Calculated properties

We ran PET-OMAD-S (machine-learned potential) on Ca2AgSn (space group Amm2) and found that its lowest ω_opt(Γ) (< 0 if imaginary) is 77.37 1/cm.
We ran GGA-PBEsol on Si8C3Ge5 (space group Pm) and found that its calculated band gap Eg is 0.00 eV.